Computed values

Crystal & System & Method & Remark & Bader charge on the attacked Ta atom [e] & Bader charge of the leaving nitrogen [e] & Partial charge (Bader) on the molecule's N [e] & Atoms-in-molecules (AIM) net charge of the transferred hydrogen [e] \\
\hline
amorphous Ta3N5 & reaction Ta-N + NH3 → Ta-NH2 + H-N of one molecule with one Ta-N bond, at one 2.06 Å bond picked as typical, with the attacked Ta bonded to 5 N, and the leaving N to 4 Ta at angles of 100°, 112° and 134° to the bond, at the transition state & r²SCAN+rVV10 & a learned potential made the glass; other bonds change too; the attacked bond doesn't fully break & 2.61 & -1.63 & -1.42 & 0.46 \\